Task: estimate the r²SCAN result for Pd2PtB in Imm2.
Answer: density of states at the Fermi level 0.35 per eV per atom

Q: What does r²SCAN give for Ti3AuO in Cmcm?
A: The density of states at the Fermi level is 0.64 per eV per atom.

Q: What does r²SCAN give for Ba8 O16 Rh3 Ru1 in I4/mmm?
A: The density of states at the Fermi level is 0.28 per eV per atom.

Task: estimate the r²SCAN result for Ga4 Ir1 La2 Ni3 in P$\bar{4}$m2.
Answer: density of states at the Fermi level 0.65 per eV per atom